Simulation summary

A Si atom (bonded to 2 H and 2 N, and to O of the surface) of intact adsorbed SiH2(NHtBu)2 on OH-terminated amorphous InGaZnO$_{4}$ (6.9 OH nm⁻²) (adsorption density 0.43 nm⁻²) was studied in HSE06 ΔSCF on r2SCAN+rVV10 geometries (remark: not checked against measurements; one small patch, and a learned potential made the glass; the surface is metastable, as it has a lower form; a bond of the surface opens), where its core-level Si 2p3/2 binding-energy shift (relative to Si bonded to 2 H and 2 N in gaseous SiH2(NHtBu)2) equals -0.76 eV.
Within transition-state theory with Eckart tunneling on PBE0-D3(BJ)//ωB97X-D3(BJ), the metathesis reaction SnH(CH$_{3}$)$_{3}$ + BH$_{3}$ → SnH$_{2}$(CH$_{3}$)$_{2}$ + BH$_{2}$CH$_{3}$ in the gas phase (remark: not checked against measurements) is found to have a log10 k$_{HPL}$ at 100 °C (k in cm³/molecule/s) of -15.4, a log10 k$_{HPL}$ at 200 °C (k in cm³/molecule/s) of -14.9, a log10 k$_{HPL}$ at 300 °C (k in cm³/molecule/s) of -14.5 and a log10 k$_{HPL}$ at 400 °C (k in cm³/molecule/s) of -14.3.
Within PBEsol on HSE06 geometries, the platinum interstitial (Pt$_{i}$) in α-Al$_{2}$O$_{3}$ [R$\bar{3}$c] (charge +1, spin 1/2, about C1 symmetry, nucleus: O with 3 Al at 1.86 to 1.94 Å and 1 Pt at 2.02 Å, 2.02 Å from the atom with the most spin) is found to have a ¹⁷O isotropic hyperfine coupling constant of -34.2 MHz, a ¹⁷O anisotropic hfi parameter (A∥ − a)/2 of -16.4 MHz, a C$_{Q}$(¹⁷O) of -4.46 MHz and a site spin magnetisation (Voronoi-cell integration) of 0.094 electrons.
Within r2SCAN ΔSCF on r2SCAN+rVV10 geometries, a Co atom (bonded to 4 C, and to Ir of the surface) of intact adsorbed dicobalt hexacarbonyl tert-butylacetylene on bare Ir(111) (coverage 0.63 per nm²) (remark: not checked against measurements; partly dissociated, with a bond stretched by over 18%; at best metastable, as a reacted form is lower; less sure for a transition metal in a compound) is found to have a core-level Co 2p3/2 binding-energy shift (relative to Co bonded to 5 C and Co in gaseous CCTBA, after adding the adsorbate-free surface's work function) of -2.59 eV, an initial-state part of the Co 2p3/2 shift (relative to Co bonded to 5 C and Co in gaseous CCTBA, after adding the adsorbate-free surface's work function) of -0.33 eV and a final-state (screening) part of the Co 2p3/2 shift (relative to Co bonded to 5 C and Co in gaseous CCTBA, after adding the adsorbate-free surface's work function) of -2.26 eV.
Within HSE06 ΔSCF, an Al atom (bonded to 5 O at 1.76 to 2.08 Å; 3.6 Å from the defect's centre; 4.5 Å into the amorphous Al2O3 from the interface) at an O vacancy (charge +2; 3.5 Å into the amorphous Al2O3 from the interface) in a stack of Al2O3 on Ge(001) (remark: atoms' shifts narrowly missed their lab check; one small model of the interface; includes a wider rearrangement of the stack; the frozen core made Al's shifts 12% off in test molecules) is found to have a ΔE$_{B}$(Al 2p) referenced to the average line position inside the a-Al$_{2}$O$_{3}$ layer without the defect of 1.14 eV.
gaseous ScCp2H (name: bis(cyclopentadienyl)hydridoscandium) was studied in binary-encounter-Bethe (BEB) theory on Hartree-Fock orbitals with an ωB97M-V threshold (remark: not checked against measurements), where its total electron-impact ionization cross section at 10 eV equals 0.978 Å², its total electron-impact ionization cross section at 12 eV equals 2.86 Å², its total electron-impact ionization cross section at 15 eV equals 5.41 Å², its total electron-impact ionization cross section at 20 eV equals 10.6 Å², its total electron-impact ionization cross section at 30 eV equals 18.2 Å² and its total electron-impact ionization cross section at 50 eV equals 24.4 Å².
Within RPBE on rescaled r2SCAN geometries, a free-standing 0.93 nm thick (010) film of RhSi [Pnma] (6 atomic layers, 300 K, current along [001]) (remark: not checked against measurements) is found to have a ballistic conductance per width G/W at -0.2 eV relative to the Fermi level of 2.56 G₀/nm, a ballistic conductance per width G/W at -0.1 eV relative to the Fermi level of 2.30 G₀/nm, a ballistic conductance per width G/W at +0.1 eV relative to the Fermi level of 2.30 G₀/nm and a ballistic conductance per width G/W at +0.2 eV relative to the Fermi level of 2.62 G₀/nm.
The reaction CH3(g) + H* → CH4(g) (abstraction by a radical) at a surface Ge atom on H-covered Ge(111) (1.25 nm² cell) was studied in HSE06-D3(BJ)//r2SCAN+rVV10 (remark: r2SCAN+rVV10 missed its lab check on barriers; its electronic state is in doubt; no saddle was found), where its maximum uphill energy along the full pathway through desorption, from any state to any later one equals 0.13 eV.
A suspended 1.07 nm diameter [001]-oriented nanowire of IrSi [Pnma] (40 atoms per unit cell, composition Ir$_{20}$Si$_{20}$) was studied in RPBE on rescaled r2SCAN geometries (remark: not checked against measurements), where its E − E$_{bulk}$ per atom at 0 K equals 0.637 eV atom⁻¹ and its (E − E$_{bulk}$)/A at 0 K (A the nominal surface area) equals 1.90 J/m^2.
Within DD-PBE0 on r2SCAN geometries, an extra Ni atom in amorphous GeO2 (Fermi level at mid-gap) (remark: not checked against measurements; a learned potential made the glass) is found to have a most stable charge state of 2 e.
Boron-site magnesium (MgB) in hexagonal BN (total spin moment of 1 μB in the 0 charge state and 0 μB in the -1 charge state) was studied in HSE06 (remark: it has rearranged away from the named sites; such barriers missed their lab check, and real ones can be far lower), where its Marcus barrier for valence-band hole capture by the -1 charge state equals 0.60 eV.
An O atom (neighbours Ga at 1.84 Å (which has 4 O), In at 2.03 Å (4 O), In at 2.23 Å (4 O); 3.54 Å from the defect) at an O vacancy (charge 0; the missing O was bonded to 1 In and 2 Ga; nearest metals In at 1.6 Å, Ga at 1.7 Å, Ga at 2.4 Å, Ga at 3.2 Å and Ga at 3.7 Å) in a-In-Ga-O (cation ratio In:Ga = 1:2) (broadening of 1 eV, energy axis shifted so the ZnO peak matches experiment) was studied in r2SCAN with half a core hole (remark: not checked against measurements; a learned potential made the glass), where its O K-edge XANES peak height (absolute cross section, peak 1 of 3) equals 0.89 Mb, its peak absorption cross section at the oxygen K edge (2nd peak out of 3) equals 0.86 Mb and its photoabsorption cross-section σ at the 3rd of 3 O K-edge peaks equals 0.95 Mb.